Simulation summary

1. Ge<sub>2</sub>SiS<sub>6</sub> [Ibam, #72], conduction-band electrons: HSE06 + spin-orbit coupling thermoelectric power at 600 K and a carrier density of 1e+18 cm⁻³ -645 uV/K, thermoelectric power at 600 K and a carrier density of 1e+19 cm⁻³ -447 uV/K, thermoelectric power at 600 K and a carrier density of 1e+20 cm⁻³ -253 uV/K, thermoelectric power at 600 K and a carrier density of 1e+21 cm⁻³ -89 uV/K
2. luzonite-type AlGa<sub>3</sub>As<sub>4</sub>: r2SCAN meta-GGA vibrational Helmholtz energy A<sub>vib</sub> at 50 K 36 meV atom⁻¹, vibrational Helmholtz energy A<sub>vib</sub> at 100 K 33 meV atom⁻¹, vibrational Helmholtz energy A<sub>vib</sub> at 200 K 16 meV atom⁻¹, vibrational Helmholtz energy A<sub>vib</sub> at 298 K -11 meV atom⁻¹, vibrational Helmholtz energy A<sub>vib</sub> at 600 K -136 meV atom⁻¹, vibrational Helmholtz energy A<sub>vib</sub> at 1000 K -361 meV atom⁻¹
3. Cu<sub>2</sub>Y<sub>2</sub>O<sub>5</sub> [C2/m, #12]: r²SCAN and HSE06 wavenumber of the most intense infrared band 525 cm^-1, IR intensity of the most intense mode 968 km/mol, summed IR intensity ΣI_IR 6330 km/mol, maximum polar LO phonon wavenumber 723 cm^-1
4. Ho3CuSiS7 [P63], at 600 K: r2SCAN meta-GGA lattice contribution to the thermal conductivity 1.1 W/(m K), isotope-pure lattice thermal conductivity (LTC) 1.1 W/(m K), lattice thermal conductivity at a grain size of 100 nm 0.90 W/(m K), thermal diffusivity α (lattice only) 0.53 mm²/s, ρc_v 2.03 MJ/(m³ K), C<sub>v</sub>-weighted anharmonic phonon linewidth as % of frequency 4.0
5. CoAl2Cr3S8 [R3m]: r2SCAN meta-GGA (remark: without LO-TO splitting) highest phonon wavenumber at q = 0 (without LO–TO splitting) 415 cm^-1
6. EuOF [R-3m]: r²SCAN and HSE06 maximum polar LO phonon wavenumber 547 cm^-1
7. AgAl5S8 [F-43m]: r2SCAN meta-GGA electronic dielectric constant 5.95, ε<sub>ion</sub> 4.92, real part of the refractive index 2.44, birefringence δ 0.000, optical reflectivity at photon energies below E<sub>g</sub> 0.175, electronic polarisability 38.5 Å³ per formula unit
8. Sc<sub>2</sub>Sr<sub>2</sub>O<sub>5</sub> [P4/mmm, #123], conduction-band electrons: r²SCAN + spin-orbit coupling thermoelectric power at 900 K and a carrier density of 1e+18 cm⁻³ -604 uV/K, thermoelectric power at 900 K and a carrier density of 1e+19 cm⁻³ -407 uV/K, thermoelectric power at 900 K and a carrier density of 1e+20 cm⁻³ -216 uV/K, thermoelectric power at 900 K and a carrier density of 1e+21 cm⁻³ -69 uV/K